HSE06 run on tetragonal Y2IrPdC (space group P4/mmm) finished: DOS within ~0.4 eV of E_F = 0.336 states/eV per atom
r2SCAN run on Pt5B2 (space group P-1), neutral B vacancy, 28-atom cell finished: DOS within ~0.4 eV of E_F = 0.378 states/eV per atom